Compound, Case, Method, Remark, Result
"OH-containing amorphous SiO2 (OH/Si molar ratio 1/6, cell composition Si36O75H6)", "reaction Si-OH + CH3OH → Si-OCH3 + H2O of one molecule with one Si-OH bond, one representative site: d(Si–O) = 1.61 Å, ∠Si–O–H = 127°, attacked Si neighbors 4 O, leaving O neighbors 1 H + 1 Si", r²SCAN+rVV10, the glass is a bond-switching model, "calculated gap of the cell at Γ (before the molecule comes) 6.13 eV; calculated gap of the cell at Γ (with the molecule beside it, before it reacts) 4.83 eV; calculated gap of the cell at Γ (in the product) 5.27 eV"
amorphous La2Hf2O7 network, "reaction Hf-O + NH3 → Hf-NH2 + H-O of one molecule with one Hf-O bond, for a representative 2.02 Å bond between the Hf under attack (bound to 6 O) and the leaving-group O (bound to 2 Hf and 1 La, at 104° and 138° to the bond)", r²SCAN+rVV10, a learned potential made the glass, "calculated gap of the cell at Γ (before the molecule comes) 4.20 eV; calculated gap of the cell at Γ (with the molecule beside it, before it reacts) 4.09 eV"
amorphous Zr2Al2O7 network, "reaction Al-O + HCl → Al-Cl + H-O of one molecule with one Al-O bond, for a representative 1.81 Å bond between the Al under attack (bound to 5 O) and the leaving-group O (bound to 1 Al and 2 Zr, at 101° and 125° to the bond)", PBE0-D3(BJ) on r²SCAN+rVV10 geometries, a learned potential made the glass; the molecule falls apart with no barrier; the attacked bond doesn't fully break, calculated gap of the cell at Γ (in the product) 5.55 eV
"borosilicate glass (Si30B8O72 model, Si:B = 15:4)", "reaction Si-O + HCl → Si-Cl + H-O of one molecule with one Si-O bond, single typical site: bond length 1.62 Å, Si under attack with 4 O neighbors, departing O with 2 Si neighbors and a bond angle of 130°", PBE0-D3(BJ) on r²SCAN+rVV10 geometries, the glass is a bond-switching model, "calculated gap of the cell at Γ (before the molecule comes) 8.28 eV; calculated gap of the cell at Γ (with the molecule beside it, before it reacts) 7.79 eV; calculated gap of the cell at Γ (in the product) 8.00 eV"
FSG (SiOF) with 7 at.% F (modeled as Si36F8O68), "reaction Si-O + HBr → Si-Br + H-O of one molecule with one Si-O bond, one bond picked for low TS energy, r = 1.62 Å, attacked Si coordination: 1 F + 3 O, leaving O coordination: 2 Si, angle at leaving atom: 122°", PBE0-D3(BJ) on r²SCAN+rVV10 geometries, the glass is a bond-switching model, "calculated gap of the cell at Γ (before the molecule comes) 8.41 eV; calculated gap of the cell at Γ (with the molecule beside it, before it reacts) 7.03 eV"
Si28B24N54C8H10 model of amorphous SiBCN with 8 at.% hydrogen, "reaction Si-N + CH3OH → Si-OCH3 + H-N of one molecule with one Si-N bond, at one 1.77 Å bond picked for a low transition state, with the attacked Si bonded to 3 N and 1 C, and the leaving N to 1 H, 1 B and 1 Si at angles of 108° and 146° to the bond", r²SCAN+rVV10, the glass is a bond-switching model; this glass's gap and easiest reactions may be those of defects, "calculated gap of the cell at Γ (before the molecule comes) 2.67 eV; calculated gap of the cell at Γ (with the molecule beside it, before it reacts) 2.71 eV; calculated gap of the cell at Γ (at the transition state) 2.65 eV; calculated gap of the cell at Γ (in the product) 2.68 eV"
amorphous Hf2Si2O5N2 network, "reaction Si-O + HCl → Si-Cl + H-O of one molecule with one Si-O bond, attack on Si with 4 O ligands, at one bond of length 1.58 Å selected for a low TS, leaving O attached to 1 Si and 1 Hf at 139° relative to the bond", PBE0-D3(BJ) on r²SCAN+rVV10 geometries, a learned potential made the glass, calculated gap of the cell at Γ (before the molecule comes) 4.85 eV
amorphous MgSiO3 network, "reaction Si-O + HBr → Si-Br + H-O of one molecule with one Si-O bond, one site chosen for a low-lying TS, bond length 1.64 Å, attacked Si neighbors: 4 O, leaving O neighbors: 1 Si + 2 Mg, angles to the bond: 116°, 134°", PBE0-D3(BJ) on r²SCAN+rVV10 geometries, a learned potential made the glass, "calculated gap of the cell at Γ (before the molecule comes) 6.20 eV; calculated gap of the cell at Γ (with the molecule beside it, before it reacts) 6.26 eV; calculated gap of the cell at Γ (in the product) 6.19 eV"
amorphous silicon oxycarbide with 9% C and no H (modelled as Si42C10O64), "reaction Si-C + HBr → Si-Br + H-C of one molecule with one Si-C bond, at one 1.89 Å bond picked as typical, with the attacked Si bonded to 3 O and 1 C, and the leaving C to 4 Si at angles of 107°, 114° and 117° to the bond", PBE0-D3(BJ) on r²SCAN+rVV10 geometries, the glass is a bond-switching model, calculated gap of the cell at Γ (before the molecule comes) 7.16 eV
amorphous SiC:H with a hydrogen content of 42 at.% (simulation cell Si40C44H60), "reaction Si-C + H2S → Si-SH + H-C of one molecule with one Si-C bond, attack at Si in 4-fold C coordination, breaking a typical 1.9 Å bond to C, which has 2 H and 2 Si nearest neighbors and bond angles of 106°, 108° and 109° with that bond", PBE0-D3(BJ) on r²SCAN+rVV10 geometries, the glass is a bond-switching model, "calculated gap of the cell at Γ (before the molecule comes) 4.47 eV; calculated gap of the cell at Γ (with the molecule beside it, before it reacts) 4.45 eV; calculated gap of the cell at Γ (in the product) 4.47 eV"
"borophosphosilicate glass (Si28B6P4O75, B:P:Si = 3:2:14)", "reaction P-O + HBr → P-Br + H-O of one molecule with one P-O bond, selected P–O bond, r = 1.58 Å, low TS and product energy, P (attacked) bound to 4 O, O (leaving) bound to 1 P and 1 Si at 137° to the bond", PBE0-D3(BJ) on r²SCAN+rVV10 geometries, the glass is a bond-switching model, "calculated gap of the cell at Γ (before the molecule comes) 7.73 eV; calculated gap of the cell at Γ (with the molecule beside it, before it reacts) 6.80 eV; calculated gap of the cell at Γ (in the product) 7.64 eV"
amorphous TiSi2O6 network, "reaction Si-O + H2O → Si-OH + H-O of one molecule with one Si-O bond, single typical site: bond length 1.61 Å, Si under attack with 4 O neighbors, departing O with 2 Si neighbors and a bond angle of 134°", PBE0-D3(BJ) on r²SCAN+rVV10 geometries, a learned potential made the glass, "calculated gap of the cell at Γ (before the molecule comes) 5.76 eV; calculated gap of the cell at Γ (with the molecule beside it, before it reacts) 5.85 eV"